Calculated properties

SiGe (F-43m) with V on 3.12% of the Si sites (7.3×10²⁰ cm⁻³), ordered alloy, periodic array of neutral dopants, at the undoped r2SCAN lattice, site symmetry -43m / r²SCAN (remark: not checked against measurements) / mean nearest-neighbour distance of vanadium 2.460 Å / off-site displacement of the vanadium atom 0.00 Å / supercell magnetic moment per dopant atom 2.2 Bohr magnetons / avg. NN bond length of the replaced host atom (undoped) 2.402 Å
4H-SiC (P63mc) with V on 6.25% of the Si sites (3.0×10²¹ cm⁻³), periodic array of neutral dopants, site beside 4 C (quasi-cubic), at the undoped r2SCAN lattice, site symmetry 3m / r²SCAN (remark: not checked against measurements) / mean nearest-neighbour distance of vanadium 1.955 Å / shortest distance from V to an atom in its first coordination shell 1.946 Å / maximum nearest-neighbor (NN) distance d_max of V 1.983 Å / off-site displacement of the vanadium atom 0.03 Å / supercell magnetic moment per dopant atom 1 Bohr magnetons / avg. NN bond length of the replaced host atom (undoped) 1.885 Å